Computed values

At the hybrid DFT (HSE06) level, Cl3CuRb2 (I4/mmm) shows an enthalpy of formation of -1.4 eV/atom.
According to DFT (r2SCAN), MgSe3TeZn3 (Imm2) has an enthalpy of formation of -0.9 eV/atom.
At the SCAN level, BiNiO3 (bismuth nickel oxide) (R-3c) (remark: doubtful: it includes the strain energy of another functional's geometry) shows an enthalpy of formation of -1.1 eV/atom.
At the vdW-DF2 level, Bi3CuIn3 (Fmm2) (remark: doubtful: it includes the strain energy of another functional's geometry) shows an enthalpy of formation of 0.3 eV/atom.